When W$_5$P$_4$ (space group I4/m, No. 87) is calculated with r2SCAN meta-GGA, the average interband ε₂ between 800 and 2500 nm is 21. When HfZrCTe (space group P$\bar{6}$m2, No. 187) is calculated with r2SCAN meta-GGA, the average interband ε₂ between 800 and 2500 nm is 30. When Hf$_3$Co$_2$ (space group Immm, No. 71) is calculated with r2SCAN meta-GGA, the average interband ε₂ between 800 and 2500 nm is 43. When La2Pd2Si (space group C2/c) is calculated with r2SCAN meta-GGA, the average interband ε₂ between 800 and 2500 nm is 38. We ran r2SCAN meta-GGA on Sc$_2$InSn$_2$ (space group P4/mbm, No. 127) and found that its average interband ε₂ between 800 and 2500 nm is 35. We ran r²SCAN+rVV10 on Sr3Ag2Bi3 (space group Cmcm) and found that its average interband ε₂ between 800 and 2500 nm is 9.6. We ran r2SCAN meta-GGA on MoNiRh2 (space group Pmmn) and found that its average interband ε₂ between 800 and 2500 nm is 59. When LaV$_2$Ge$_2$ (space group I4/mmm, No. 139) is calculated with r2SCAN meta-GGA, the average interband ε₂ between 800 and 2500 nm is 25. When Sc$_6$GeSb$_2$Se$_3$ (space group C2/m, No. 12) is calculated with r2SCAN meta-GGA, the average interband ε₂ between 800 and 2500 nm is 6.4. We ran r2SCAN meta-GGA on Zr$_3$CBi (space group Cmmm, No. 65) and found that its average interband ε₂ between 800 and 2500 nm is 29. We ran r2SCAN meta-GGA on BaRh$_4$Ge$_6$ (space group I$\bar{4}$2m, No. 121) and found that its average interband ε₂ between 800 and 2500 nm is 16. When Ca$_2$NiPtSn$_4$ (space group Amm2, No. 38) is calculated with r2SCAN meta-GGA, the average interband ε₂ between 800 and 2500 nm is 23.